CuRh3Mg4 in I4/mmm | r²SCAN | unscreened plasma energy of free electrons: 5.33 eV | least unscreened plasma energy over polarisations: 4.91 eV | lowest plasmon: 15.03 eV | plasmonic quality −ε1/ε2 at 633 nm: 0.59 | sunlight absorbed by an opaque piece: 35 % | daylight through a 10 nm film: 30 %
Cu4Pt2Pd3 in C2/m | r²SCAN | unscreened plasma energy of free electrons: 4.80 eV | least unscreened plasma energy over polarisations: 4.26 eV | plasmonic quality −ε1/ε2 at 633 nm: 0.58 | sunlight absorbed by an opaque piece: 31 % | daylight through a 10 nm film: 23 % | width of hyperbolic range: 0.00 eV
zirconium monosulfide in P4/nmm | r²SCAN | unscreened plasma energy of free electrons: 5.85 eV | least unscreened plasma energy over polarisations: 2.69 eV | lowest plasmon: 3.57 eV | width of clear window above plasmon: 0.00 eV | plasmonic quality −ε1/ε2 at 633 nm: 0.48 | sunlight absorbed by an opaque piece: 39 %
Sc8N5 in R-3m | r²SCAN | unscreened plasma energy of free electrons: 3.04 eV | least unscreened plasma energy over polarisations: 1.14 eV | lowest plasmon: 12.68 eV | plasmonic quality −ε1/ε2 at 633 nm: 0.04 | sunlight absorbed by an opaque piece: 55 % | daylight through a 10 nm film: 57 %
Zn6HfSc in Amm2 | r²SCAN | unscreened plasma energy of free electrons: 4.54 eV | least unscreened plasma energy over polarisations: 3.67 eV | lowest plasmon: 14.08 eV | plasmonic quality −ε1/ε2 at 633 nm: 0.29 | sunlight absorbed by an opaque piece: 40 % | daylight through a 10 nm film: 28 %
Al9Rh2Ca in I41/amd | r²SCAN | unscreened plasma energy of free electrons: 2.77 eV | least unscreened plasma energy over polarisations: 2.24 eV | lowest plasmon: 16.41 eV | plasmonic quality −ε1/ε2 at 633 nm: 0.08 | sunlight absorbed by an opaque piece: 38 % | daylight through a 10 nm film: 17 %
La2NiAuZn in P21/m | r²SCAN | unscreened plasma energy of free electrons: 3.01 eV | least unscreened plasma energy over polarisations: 2.48 eV | lowest plasmon: 11.81 eV | plasmonic quality −ε1/ε2 at 633 nm: 0.16 | sunlight absorbed by an opaque piece: 39 % | daylight through a 10 nm film: 26 %
Pt2TiHf3N in Immm | r²SCAN | unscreened plasma energy of free electrons: 2.83 eV | least unscreened plasma energy over polarisations: 1.49 eV | lowest plasmon: 13.69 eV | sunlight absorbed by an opaque piece: 47 % | daylight through a 10 nm film: 25 % | width of hyperbolic range: 0.10 eV